First-principles data

With PBEsol on HSE06 geometries, we obtain for Cl on O's site next to Ga on Zr's site in monoclinic ZrO2 [P21/c] (charge -1, spin 1/2, on the O site with 3 Zr at a mean 2.09 Å, about C1 symmetry, nucleus: Zr with 7 O at 2.07 to 2.27 Å, 3.18 Å from the atom with the most spin) (remark: hardly checked against measurements for such a metal; this charge is never the stable one; much of the isotropic part may be the PAW potential's error; the isotropic part is numerically unsure by about 3 MHz; the orbital term is left out, and may be large; the isotropic part lacks core polarization) a ⁹¹Zr isotropic hyperfine coupling constant of 23.2 MHz.